First-principles data

- gas-phase reaction Li(allyl) → Li + allyl: a collision-limit estimate on r2SCAN-D4//PBE0-D3(BJ) (remark: not checked against measurements) log10 of an upper bound on the high-pressure rate constant in s⁻¹ (200 °C) -5.1, log10 of an upper bound on the high-pressure rate constant in s⁻¹ (300 °C) -1.4, log10 of an upper bound on the high-pressure rate constant in s⁻¹ (400 °C) 1.2